Computed values

1. Na2PbGeSe4 [Cm]: PET-MAD-S 1.6 (machine-learned potential) formation energy -0.83 eV/atom